{"compound": "Zn₂SnO₄ (P₄₁₂₂), with 12.5% of Zn replaced by Ce (3.1 × 10^21 cm^-3)", "system": "periodic array of neutral dopants, site beside 4 O, at the undoped r2SCAN lattice, no spin-orbit coupling", "method": "HSE06 on r2SCAN geometries", "remark": "not checked against measurements", "shift on doping of the fourth-lowest level into which the valence band edge splits (minority spin) [eV]": 0.001, "spectral weight of the fourth-lowest level into which the valence band edge splits (minority spin) [%]": 40}
{"compound": "cubic BN (F-43m) with Si on 3.12% of the N sites (2.7×10²¹ cm⁻³)", "system": "periodic array of neutral dopants, at the undoped r2SCAN lattice, site symmetry 3m, no spin-orbit coupling", "method": "LAK on r2SCAN geometries", "remark": "not checked against measurements; another form is close in energy, and other methods may prefer it", "shift on doping of the fourth-lowest level into which the valence band edge splits (majority spin) [eV]": 1.653, "spectral weight of the fourth-lowest level into which the valence band edge splits (majority spin) [%]": 16}